First-principles data

Within r²SCAN+U, magnesium molybdate [P3121] is found to have a volumetric mass density of 2.57 g/cm3.
Sm2MgCu2 [P4/mbm] was studied in the free ion's multiplets, where its 300 K effective moment of the f-block ion in the free-ion limit equals 1.6 Bohr magnetons.
Within HSE, erbium bromide [R-3] (remark: 4f levels left out) is found to have a calculated smallest direct band-gap energy Eg,dir of 5.27 eV.
NaCo2O3(OH) [P21/m] (spin polarization neglected) was studied in r²SCAN, where its volume per atom equals 8.5 Å3/atom.
Within r²SCAN, Ba3OsON4 [P63mc] is found to have an O p-orbital contribution to the top of the valence band of 5 %.
Within r²SCAN, Co2RuPd2 [I4/mmm] is found to have an E_f of 0.11 eV per atom.
D03 triiron aluminide was studied in r²SCAN, where its volumetric mass density equals 6.67 g/cm3, its cohesive energy per atom equals 4.54 eV per atom and its DOS at the Fermi level equals 1.13 per eV per atom. In the lab, it shows a density of 6.72 g/cm³ (DO3, listed for Cr-containing Fe3Al (about 5% Cr, minor Mo, Nb, Zr, B)).
CrBrCl2 [C2/m] was studied in r²SCAN+rVV10 (remark: the magnetic order is undecided), where its largest atomic magnetic moment equals 2.72 Bohr magnetons, its magnetic polarization J equals 0.37 T and its energy by which FM order is favored over the best competing order equals 0.0 meV per magnetic atom.